Computed values

## RuNa₄O₄ (#87)
DFT-HSE06 results
computed band-gap energy: 2.06 eV

## SnGaInO₅ (#10)
DFT-r2SCAN results
ρ_calc: 6.20 g/cm^3
E_compound − E_competing phases: 15 meV/atom
cohesive energy Ec: 4.76 eV/atom